Calculated properties

Within r²SCAN+rVV10, an isolated zinc adatom at an A step on Zn(0001) is found to have a d(Zn)_min at the bottom of the step of 2.50 angstrom, a Bader charge at the step's foot of 0.02 e and an absolute Hirshfeld spin magnetic moment at the base of the step of 0.00 Bohr magnetons.